Calculated properties

Bi₂La₃Sb [Immm, no. 71]
functional: r2SCAN+rVV10
elastic stiffness constant C11: 94.2 GPa
elastic stiffness constant C12: 14.8 GPa
elastic stiffness constant C13: 53.9 GPa
elastic stiffness constant C22: 134 GPa
elastic stiffness constant C23: 14.8 GPa
elastic stiffness constant C33: 94.1 GPa

olivine-type InLiSiO₄
functional: DFT (r2SCAN)
elastic stiffness constant C44: 51.5 GPa
elastic stiffness constant C55: 65.4 GPa
elastic stiffness constant C66: 62.4 GPa

La4As2SeS [Imma]
functional: r2SCAN+rVV10
elastic stiffness constant C44: 28.4 GPa
elastic stiffness constant C55: 28.3 GPa
elastic stiffness constant C66: 78.8 GPa

Fe₂MgBa₃O₉ [P-3m1, no. 164]
functional: r2SCAN+U
elastic stiffness constant C11: 236 GPa
elastic stiffness constant C12: 75.1 GPa
elastic stiffness constant C13: 56.1 GPa
elastic stiffness constant C33: 248 GPa
elastic stiffness constant C44: 69.1 GPa
elastic stiffness constant C14: 22.4 GPa

CaYAgSe3 [P21/m]
functional: r2SCAN+rVV10
elastic stiffness constant C44: 23.8 GPa
elastic stiffness constant C55: 25.3 GPa
elastic stiffness constant C66: 37.9 GPa
elastic stiffness constant C15: -7.9 GPa
elastic stiffness constant C25: 0.9 GPa
elastic stiffness constant C35: 3.0 GPa

Ti₆Sr₂O₁₁N₂ [Cm, no. 8]
functional: DFT (r2SCAN)
elastic stiffness constant C46: 19.7 GPa

Hf5TaC6 [C2/m]
functional: DFT (r2SCAN)
elastic stiffness constant C11: 539 GPa
elastic stiffness constant C12: 120 GPa
elastic stiffness constant C13: 126 GPa
elastic stiffness constant C22: 540 GPa
elastic stiffness constant C23: 127 GPa
elastic stiffness constant C33: 533 GPa

Y₄Sb₂AsTe [P2/m, no. 10]
functional: r2SCAN+rVV10
elastic stiffness constant C11: 128 GPa
elastic stiffness constant C12: 35.1 GPa
elastic stiffness constant C13: 49.4 GPa
elastic stiffness constant C22: 128 GPa
elastic stiffness constant C23: 49.9 GPa
elastic stiffness constant C33: 113 GPa